Computed values

Q: What does r²SCAN+rVV10 give for Mo32TeS63 [P3m1, trigonal]?
A: The net magnetic moment μ is 0.0 μ_B/atom.

Q: What does DFT-r2SCAN give for GaFeBi2O6 [P1, triclinic]?
A: The density is 7.96 g/cc, the energy relative to the most stable decomposition products is 20 meV/atom and the cohesive energy per atom is 4.46 eV/atom.

Q: What does r²SCAN+rVV10 give for SnZnCuAgTe4 [I-4, tetragonal]?
A: The bulk elastic modulus is 51 GPa.

Q: What does derived from a search for surface states (r²SCAN) give for Y2Te5O13 [P-1, triclinic]?
A: The surface-to-bulk band gap ratio (semilocal DFT) is 98 %.

Task: estimate the DFT-r2SCAN result for InPt2Tb [Pnma, orthorhombic] (remark: 4f moments left out).
Answer: net magnetic moment μ 0.0 μ_B/atom

Task: estimate the DFT-r2SCAN result for Ti3ScN4 [Cmmm, orthorhombic] (remark: 100% if the elements aren't told apart).
Answer: percentage area of the main crystallographic form in the equilibrium habit 66.6 %

Task: estimate the the study of a defect (r²SCAN+rVV10, against HSE06's band edges) result for Bi on Se's site in CdZn2Se3 [Cc].
Answer: defect formation energy for a midgap Fermi level, minimized over the allowed atomic chemical potentials 1.65 eV

Task: estimate the DFT-HSE06 result for CdSrO2 [R-3m, rhombohedral].
Answer: calculated VBM–CBM gap 3.2 eV